DFT results

CHCHCHCHCCH adsorbed on the Ir (100) facet by optB88-vdW//rev-vdW-DF2 (remark: the same calculation in rev-vdW-DF2 missed its lab check) → formation energy (against CH4(g) and H2(g)) 4.08 eV
CH3CH(CH3)N adspecies on the Al termination of NiAl(100) by rev-vdW-DF2 (remark: this method missed its lab check) → formation energy (against CH4(g), NH3(g) and H2(g)) 0.91 eV